{"formula": "GaMn₂V", "sg": "#225", "case": "double counting: fixed, bands: r2scan, kelvin: 1500", "xc": "r²SCAN+DMFT at 1500 K with a fixed double counting, paramagnetic, with an assumed rate for phonons", "paramagnet's resistivity at 1500 K by DMFT [μΩ cm]": 221}